{"formula": "α-cristobalite SiO2(101) with 4.9 Si-CH3 per nm²", "case": "Cl atom (bonded to Al; one of 3 alike) of intact adsorbed AlCl3, coverage 0.61 per nm²", "xc": "PBEsol ΔSCF on r²SCAN+rVV10 geometries", "remark": "its lab check passed, but had no case like this", "core-level Cl 2p3/2 binding energy (from the vacuum level of the adsorbate-free surface, calibrated to one measured line) [eV]": 203.95}